Computed values

According to ωB97M-V/SMD//B3LYP-D4, the aqueous reaction of HF with B(OH)₂-OSi(OH)₃ (a model cluster for borosilicate glass) that breaks the B–O bond (3 additional explicit water molecules, 1 M etchant, associative mechanism) (remark: this method missed its lab check) has a ΔE‡_elec(gas) contribution to ΔG‡ (25 °C) of -14.6 kJ mol⁻¹, a ΔΔG‡_solv (continuum model, 25 °C) of 3.2 kJ mol⁻¹, a ΔZPE term of the free-energy barrier ΔG‡ at 25 °C of 6.1 kJ mol⁻¹, a thermal enthalpy part of the Gibbs energy barrier at 25 °C of -3.5 kJ mol⁻¹ and an entropic component of the activation free energy (−TΔS, 25 °C) of 59.4 kJ mol⁻¹.

At the ωB97M-V/SMD//B3LYP-D4 level, the splitting of Si(OH)₃-OSiH₃ (model cluster for SiO₂) at its Si–O bond by the HF₂⁻ anion together with the NH₄⁺ cation in aqueous medium (3 additional explicit water molecules, 1 M preassociated etchant, associative pathway) (remark: this method missed its lab check) shows a ΔE‡_elec(gas) contribution to ΔG‡ (25 °C) of -23.9 kJ mol⁻¹, a ΔΔG‡_solv (continuum model, 25 °C) of 2.9 kJ mol⁻¹, a ΔZPE term of the free-energy barrier ΔG‡ at 25 °C of 14.1 kJ mol⁻¹, a thermal enthalpy part of the Gibbs energy barrier at 25 °C of -3.7 kJ mol⁻¹ and an entropic component of the activation free energy (−TΔS, 25 °C) of 60.5 kJ mol⁻¹.

According to ωB97M-V/SMD//B3LYP-D4, the aqueous cleavage of the Si-N bond of Si(CH2SiH3)(OH)2-NHSiH3 (a cluster model of SiCN) by water (3 further explicit waters, in pure water, direct path with no adduct) (remark: this method missed its lab check; ωB97M-V's Si-N barriers are far below those from measured etch rates) has a ΔE‡_elec(gas) contribution to ΔG‡ (25 °C) of 70.0 kJ mol⁻¹, a ΔΔG‡_solv (continuum model, 25 °C) of -32.4 kJ mol⁻¹, a ΔZPE term of the free-energy barrier ΔG‡ at 25 °C of 9.4 kJ mol⁻¹, a thermal enthalpy part of the Gibbs energy barrier at 25 °C of -2.3 kJ mol⁻¹ and an entropic component of the activation free energy (−TΔS, 25 °C) of 49.5 kJ mol⁻¹.

According to ωB97M-V/SMD//B3LYP-D4, H₃PO₄-mediated Si–N bond scission in aqueous solution at a Si(NH₂)-NH vertex of the Si₄(NH)₆ cage (silicon nitride cluster model, H on the other vertices) (reactants plus 3 explicit H2O, etchant conc. 1 M, direct non-adduct route) (remark: this method missed its lab check; ωB97M-V's Si-N barriers are far below those from measured etch rates) has a ΔE‡_elec(gas) contribution to ΔG‡ (25 °C) of 76.7 kJ mol⁻¹, a ΔΔG‡_solv (continuum model, 25 °C) of -65.8 kJ mol⁻¹, a ΔZPE term of the free-energy barrier ΔG‡ at 25 °C of 3.1 kJ mol⁻¹, a thermal enthalpy part of the Gibbs energy barrier at 25 °C of -2.0 kJ mol⁻¹ and an entropic component of the activation free energy (−TΔS, 25 °C) of 5.0 kJ mol⁻¹.

At the ωB97M-V/SMD//B3LYP-D4 level, OH⁻-mediated Si–Ge bond scission in the SiGe model cluster Si(GeH₃)(OH)₂-GeH₃ in water (3 additional explicit water molecules, 1 M etchant, associative mechanism) (remark: this method missed its lab check; ωB97M-V's barriers for Ge and SiGe are far above those from measured etch rates) shows a ΔE‡_elec(gas) contribution to ΔG‡ (25 °C) of 42.0 kJ mol⁻¹, a ΔΔG‡_solv (continuum model, 25 °C) of 7.9 kJ mol⁻¹, a ΔZPE term of the free-energy barrier ΔG‡ at 25 °C of -3.9 kJ mol⁻¹, a thermal enthalpy part of the Gibbs energy barrier at 25 °C of -2.7 kJ mol⁻¹ and an entropic component of the activation free energy (−TΔS, 25 °C) of 5.9 kJ mol⁻¹.

According to ωB97M-V/SMD//B3LYP-D4, the aqueous cleavage of the Si-O bond of Si(OH)3-OTi(OH)3 (a cluster model of a silicate of Ti) by acid hydrolysis with H3O⁺ (3 further explicit waters, etchant at 1 mol/L, associative path) (remark: this method missed its lab check; the metal has fewer neighbors than in many solids, so may react far more easily than its film; the metal may hold too few waters; forms with a further bridge, which can be much lower, were left out) has a ΔE‡_elec(gas) contribution to ΔG‡ (25 °C) of -92.8 kJ mol⁻¹, a ΔΔG‡_solv (continuum model, 25 °C) of 73.3 kJ mol⁻¹, a ΔZPE term of the free-energy barrier ΔG‡ at 25 °C of 20.2 kJ mol⁻¹, a thermal enthalpy part of the Gibbs energy barrier at 25 °C of -8.5 kJ mol⁻¹ and an entropic component of the activation free energy (−TΔS, 25 °C) of 73.3 kJ mol⁻¹.

At the ωB97M-V/SMD//B3LYP-D4 level, Si(OH)₂F–OSiH₃ + H2O (aqueous Si–O cleavage, SiO₂ cluster model) (associative mechanism, in pure water, 3 extra water molecules treated explicitly) (remark: this method missed its lab check) shows a ΔE‡_elec(gas) contribution to ΔG‡ (25 °C) of -8.1 kJ mol⁻¹, a ΔΔG‡_solv (continuum model, 25 °C) of 1.2 kJ mol⁻¹, a ΔZPE term of the free-energy barrier ΔG‡ at 25 °C of 10.5 kJ mol⁻¹, a thermal enthalpy part of the Gibbs energy barrier at 25 °C of -3.3 kJ mol⁻¹ and an entropic component of the activation free energy (−TΔS, 25 °C) of 51.5 kJ mol⁻¹.

According to ωB97M-V/SMD//B3LYP-D4, the aqueous oxidation of the Si-Si bond of SiH(GeH3)(SiH3)-SiH3 (a cluster model of SiGe) by HO2⁻ (3 further explicit waters, etchant at 1 mol/L, multistep oxidation) (remark: this method missed its lab check) has a ΔE‡_elec(gas) contribution to ΔG‡ (25 °C) of -96.4 kJ mol⁻¹, a ΔΔG‡_solv (continuum model, 25 °C) of 87.5 kJ mol⁻¹, a ΔZPE term of the free-energy barrier ΔG‡ at 25 °C of 4.8 kJ mol⁻¹, a thermal enthalpy part of the Gibbs energy barrier at 25 °C of 1.1 kJ mol⁻¹ and an entropic component of the activation free energy (−TΔS, 25 °C) of 51.0 kJ mol⁻¹.